First-principles data

At the HSE level, Au on Si's site in 4H-SiC in P63mc (4H polytype, charge 0, spin 3/2, on the hexagonal site of Si, about C3v symmetry, nucleus: Au with 4 C at 2.12 to 2.13 Å, part of the defect and with the most spin) (remark: transition-metal guests' couplings missed their lab check; the orbital term is left out, and may be large) shows an A(¹⁹⁷Au) principal value (smallest in magnitude) of -75.9 MHz, a middle-magnitude ¹⁹⁷Au hyperfine A-tensor eigenvalue of -75.9 MHz, a principal component of the ¹⁹⁷Au HFC tensor with the largest absolute value of -76.3 MHz and a ¹⁹⁷Au isotropic hyperfine coupling from core spin polarization of -18.0 MHz.
According to HSE, Au on Si's site next to Sb on Si's site in diamond cubic Si in Fd-3m (charge 0, spin 1, about C3v symmetry, nucleus: Au with 3 Si at 2.39 to 2.40 Å and 1 Sb at 2.62 Å, part of the defect and with the most spin) (remark: transition-metal guests' couplings missed their lab check; the ground state is unsure; the orbital term is left out, and may be large) has an A(¹⁹⁷Au) principal value (smallest in magnitude) of -36.3 MHz, a middle-magnitude ¹⁹⁷Au hyperfine A-tensor eigenvalue of -36.3 MHz, a principal component of the ¹⁹⁷Au HFC tensor with the largest absolute value of -69.2 MHz and a ¹⁹⁷Au isotropic hyperfine coupling from core spin polarization of -3.60 MHz.
According to HSE, Au on Zr's site in monoclinic ZrO2 in P21/c (charge -2, spin 1/2, about C1 symmetry, nucleus: Au with 4 O at 2.06 to 2.22 Å, part of the defect and with the most spin) (remark: transition-metal guests' couplings missed their lab check; the orbital term is left out, and may be large) has an A(¹⁹⁷Au) principal value (smallest in magnitude) of -168 MHz, a middle-magnitude ¹⁹⁷Au hyperfine A-tensor eigenvalue of -176 MHz, a principal component of the ¹⁹⁷Au HFC tensor with the largest absolute value of -249 MHz and a ¹⁹⁷Au isotropic hyperfine coupling from core spin polarization of -99.7 MHz.